First-principles data

Experiment gives Y2W3O12 (Pbcn) a formation enthalpy of -4740 kJ/mol. With r2SCAN+U, we obtain for yttrium tungstate (Y₂W₃O₁₂) (C2/c, No. 15) a formation energy from the elements of -2.8 eV atom⁻¹.

With r2SCAN+rVV10, we obtain for SrCa₃O₂(O₂)₂ (P4/nmm, No. 129) a formation energy from the elements of -2.6 eV atom⁻¹.

With r2SCAN+rVV10, we obtain for RbBa₂Ni₅Ge₅ (P4/nmm, No. 129) a formation energy from the elements of -0.4 eV atom⁻¹.

With HSEsol, we obtain for Cs₃₀CdGe₃₂ (P2, No. 3) a formation energy from the elements of -0.2 eV atom⁻¹.